Au<sub>2</sub>BiK<sub>4</sub>P (Amm2) was studied in LAK, where its calculated smallest direct gap equals 1.320 eV.